Simulation summary

## an antiparallel bilayer of boron phosphide with its upper layer shifted 7/12 of the cell's long diagonal from Ab Ac stacking, sites lettered from the bottom, anions in capitals, Ab Ba is at 1/3
r²SCAN+rVV10 results
remark: not checked against measurements
energy relative to Ab Ba stacking: -33.17 meV per unit cell
perpendicular distance between facing atomic planes of neighbouring layers: 3.743 Å